When BiS2Sc (P1) is calculated with GGA-PBEsol, the volume is 24.4 Å³/atom.

We ran HISS on HfSe4Ta (P2/m) and found that its calculated band gap is 0.00 eV.

When CoCrCuS4 (P222) is calculated with r²SCAN (remark: doubtful), the density of states within about 0.4 eV of the Fermi level is 0.351 states/eV per atom, the spin polarisation near the Fermi level is -94.21 % and the largest spin moment on one atom is 1.928 μB.

We ran r2SCAN0+SOC on ordered Zn0.25Hg0.75S (I-42m) and found that its calculated band gap is 1.85 eV.

When CdGaAlSSe3 (P1) (+2% biaxial strain in the (001) plane, other dimensions held) is calculated with TM, the energy relative to the unstrained cell is 4.547 meV/atom and the mean in-plane stress, positive in tension is 1.539 GPa.

We ran r²SCAN on FeB-type hafnium monosilicide ((100) biaxial strain, ε = +0.5%) and found that its density of states within about 0.2 eV of the Fermi level is 0.204 states/eV per atom, its energy relative to the unstrained cell is 0.753 meV/atom and its mean in-plane stress, positive in tension is 1.472 GPa.

When Ag3Pt (Pm-3m) is calculated with HSEsol, the density of states within about 0.2 eV of the Fermi level is 0.272 states/eV per atom and the mean Fermi velocity is 10.35 10⁵ m/s.

We ran LDA on Cl4LiY (C2/m) (under uniaxial strain of +2% in the [010] direction, other dimensions fixed) and found that its calculated band gap is 3.65 eV.